Simulation summary

A two-dimensional crystal of ordered Hf0.5Ti0.5S3 [Pm, No. 6] (2L) was studied in r2SCAN+rVV10 (remark: doubtful), where its VBM depth below vacuum equals 6.09 eV.
Within PET-MAD-S 1.6 (machine-learned potential), Hf3AlN [Cmcm] is found to have an average volume per atom of 16.6 Å³ per atom.